Simulation summary

Crystal	Case	Method	Remark	Initial-state part of the O 1s shift (relative to the substrate's own line) [eV]
α-cristobalite SiO₂(101) surface with 4.9 single silanol groups per nm²	O atom (in C4H12NO3Si; bonded to O and C; accepting an H bond from O) of the adsorbed product of the step O-SiH2(NEt2)* + O3 → O-SiH2(NEtCHMe-OOOH)* (earlier: SiH2(NEt2)2 binds at O-H and loses NEt2 as HNEt2), surface coverage 0.61 nm⁻²	r²SCAN ΔSCF on r²SCAN+rVV10 geometries	its lab check passed, but had no case like this; the product may have lower forms	1.85
clean monoclinic HfO₂(1̄11) slab	O atom (in C12H10Co2O6; bonded to C; one of 3 alike) of reacted dicobalt hexacarbonyl tert-butylacetylene (rearranged), surface coverage 0.76 nm⁻²	r²SCAN ΔSCF on r²SCAN+rVV10 geometries	its lab check passed, but had no case like this; other products may be lower	3.20